Computed values

According to GGA-PBEsol, tetragonal DyCeFe2Si2 (P4mm, tetragonal) (+1% (001) biaxial strain) has an electronic density of states near the Fermi level (within about 0.2 eV) of 1.758 states/eV per atom, a degree of spin polarisation around E_F of -58.82 %, a maximum site-projected spin moment of 4.690 μB, an energy difference ΔE with respect to the unstrained lattice of 2.368 meV per atom and a mean biaxial stress (tension positive) of 2.377 GPa.
At the GGA-PBE level, GaAlNSb (P3m1) shows an electronic density of states near the Fermi level (within about 0.2 eV) of 0.367 states/eV per atom and a mean magnitude of the group velocity on the Fermi surface of 6.079 10⁵ m/s.
At the GGA-PBEsol level, orthorhombic TiMoVN3 (Imm2, orthorhombic) shows an electronic density of states near the Fermi level (within about 0.2 eV) of 0.630 states/eV per atom.
According to revPBE, V6OsGe (Pm-3) (+3% uniaxial strain along [110]) has an electronic density of states near the Fermi level (within about 0.2 eV) of 0.869 states/eV per atom.
At the r2SCAN+rVV10 level, orthorhombic WMoSiN (Pmm2, orthorhombic) shows an electronic density of states near the Fermi level (within about 0.2 eV) of 0.400 states/eV per atom and a mean magnitude of the group velocity on the Fermi surface of 3.858 10⁵ m/s.
According to DFT-LDA, rammelsbergite (NiAs2) (Pnnm, orthorhombic) has an electronic density of states near the Fermi level (within about 0.2 eV) of 0.399 states/eV per atom.
At the r2SCAN+rVV10 level, hexagonal SnSeTe (P63mc, hexagonal) shows an electronic density of states near the Fermi level (within about 0.2 eV) of 0.513 states/eV per atom.
At the revPBE level, Mo3C2P (R32) (+2% biaxial strain in the (0001) plane, other dimensions held) shows an electronic density of states near the Fermi level (within about 0.2 eV) of 0.292 states/eV per atom.
At the r²SCAN level, monoclinic ordered Hf0.5Zr0.25Ti0.25Si (Pm, monoclinic) (+1.5% (001) biaxial strain) shows an electronic density of states near the Fermi level (within about 0.2 eV) of 0.250 states/eV per atom, an energy difference ΔE with respect to the unstrained lattice of 6.488 meV per atom and a mean biaxial stress (tension positive) of 4.174 GPa.
According to optB86b-vdW, tetragonal MoGeSi (I4mm, tetragonal) has an electronic density of states near the Fermi level (within about 0.2 eV) of 0.132 states/eV per atom.
At the LDA+SOC level, InGaAsSb (P3m1) shows an electronic density of states near the Fermi level (within about 0.2 eV) of 0.112 states/eV per atom.
According to vdW-DF-cx, tetragonal MoTiTe4 (P4/mmm, tetragonal) (-0.75% (001) biaxial strain) has an electronic density of states near the Fermi level (within about 0.2 eV) of 1.181 states/eV per atom, a degree of spin polarisation around E_F of -3.44 % and a maximum site-projected spin moment of 1.151 μB.